Computed values

According to r²SCAN, the V(O)–La(Zr) pair in HfZrO4 (hafnium zirconate) [Pc] (-3 charge state, polar o-phase, Hf and Zr ordered on alternate (001) planes, O site with O–Zr = 2.04–2.16 Å (×2) and O–Hf = 2.13 Å (×1)) (remark: the vacancy's electrons may be shared out unevenly) has an atoms-in-molecules (AIM) charge of one oxygen atom 2.4 Å from the defect's center of -1.32 e, an atoms-in-molecules (AIM) charge of one oxygen atom 2.6 Å from the defect's center of -1.33 e, an atoms-in-molecules (AIM) charge of one zirconium atom 2.7 Å from the defect's center of 1.87 e, a mean Bader charge per atom for 2 O atoms lying 2.7 Å from the defect center of -1.33 e, an atoms-in-molecules (AIM) charge of one hafnium atom 2.7 Å from the defect's center of 1.83 e and an atoms-in-molecules (AIM) charge of one oxygen atom 2.9 Å from the defect's center of -1.33 e.

At the r²SCAN level, the Ge(Ga)–Be(Ga) pair in monoclinic gallium sesquioxide (charge 0, on the Ga site with 4 O at 1.84 to 1.87 Å, atom: O with 1 Be at 1.73 Å, 1 Ge at 1.76 Å and 1 Ga at 2.00 Å, 1.7 Å from the defect) shows a ground-state q_Bader(O) of -1.36 e and a defect-induced change in the Bader charge on oxygen of -0.06 e.

At the r2SCAN on r2SCAN+rVV10 geometries level, an O atom (bonded to C and Al, and to Hf of the surface) of intact adsorbed AlMe2(OiPr) on HfO2(001) (monoclinic, clean surface) (adsorbed at an areal density of 0.95/nm²) (remark: the surface is metastable, as it has a lower form; at best metastable, as a reacted form is lower; a bond of the surface opens) shows a Bader atomic charge q(O) in the electronic ground state of -1.32 e, a Bader atomic charge q(O) in the core-hole final state, hole charge counted of -0.78 e and an extra electrons in the adsorbate's Bader volumes with the core hole relative to the ground state (overestimate of charge transfer) of 0.20.

According to r²SCAN, F on O's site next to Ti on Zr's site in monoclinic ZrO2 [P21/c] (charge +1, on the O site with 3 Zr at 2.05 to 2.16 Å, atom: O with 1 Ti at 1.88 Å and 2 Zr at 2.17 to 2.21 Å, 1.9 Å from the defect) has a ground-state q_Bader(O) of -1.21 e and a defect-induced change in the Bader charge on oxygen of 0.09 e.